Computed values

r²SCAN+rVV10 predicts that a slab model of the orthorhombic Pca21 Hf$_{0.5}$Zr$_{0.5}$O$_{2}$ (001) surface (free-standing, 5 cation layers) (polarization axis c, Hf/Zr/Hf/Zr plane sequence, bare slab, positive and negative faces refer to the as-cut polarization) (remark: not checked against measurements; the film left that phase as it relaxed, and what it became depends on the search) has a half the slab's total excess 2D stress along the 5.04 Å lattice vector (tensile positive) of 0.58 N/m, a half the slab's total excess 2D stress perpendicular to the 5.04 Å lattice vector (tensile positive) of 5.43 N/m and a magnitude of the excess shear force per unit length per face along the 5.04 Å cell edge of 0.66 N/m.